DFT results

r2SCAN gives Y4PdAg3 intermetallic (No. 25) an enthalpy of formation of -0.5 eV atom⁻¹. r²SCAN+U gives the sodium copper scandium chloride NaCuScCl6 (No. 5) an enthalpy of formation of -1.8 eV atom⁻¹.